Calculated properties

crystal  symmetry  system  functional  remark  axial ⁹¹Zr hyperfine coupling b (A∥ = a + 2b) [MHz]
monoclinic ZrO2  -  F(O)-Ti(Zr) associate, charge 0, spin 1/2, on the O site with 3 Zr at a mean 2.09 Å, about C1 symmetry, nucleus: Zr with 7 O at 2.07 to 2.26 Å, 3.41 Å from the atom with the most spin  HSE06  hardly checked against measurements for such a metal; the isotropic part lacks core polarization  0.22
HfZrO4  Pc, #7  point defect Rh(Hf), polar orthorhombic phase, Hf and Zr in alternate (001) planes, charge 0, spin 1/2, about C1 symmetry, nucleus: Zr with 7 O at 2.06 to 2.29 Å, 3.62 Å from the atom with the most spin  PBEsol on HSE06 geometries  hardly checked against measurements for such a metal; the isotropic part lacks core polarization  -2.85